Calculated properties

PW91 gives Mg$_{2}$CdZnSe$_{4}$ (P3m1) an orientationally averaged effective hole mass (harmonic average) of 0.398 m_e.
r2SCAN+rVV10 gives LaYTa$_{2}$S$_{8}$ (Cm) an orientationally averaged effective hole mass (harmonic average) of 2.216 m_e.
GLLB-SC gives hafnium titanate (Pmc2$_{1}$) an orientationally averaged effective hole mass (harmonic average) of 4.521 m_e.
GGA-PBEsol predicts that NaOH (R3m) (remark: doubtful) has an orientationally averaged effective hole mass (harmonic average) of 1.363 m_e.
mBJ gives CaZn$_{3}$O$_{4}$ (Amm2) (+2% isotropic strain within the (010) plane) an orientationally averaged effective hole mass (harmonic average) of 1.474 m_e.
WC gives CdZnSc$_{4}$O$_{8}$ (F-43m) (external pressure of 20 GPa) an orientationally averaged effective hole mass (harmonic average) of 0.919 m_e.
LDA gives YSi$_{2}$VO$_{8}$ (I-4m2) (in the unit cell of InSi$_{2}$VO$_{8}$) an orientationally averaged effective hole mass (harmonic average) of 2.091 m_e.
GGA-PBE gives scandium aluminate (R3) (R3 configuration, 62% heteroatomic pairs) (remark: doubtful) an orientationally averaged effective hole mass (harmonic average) of 1.335 m_e.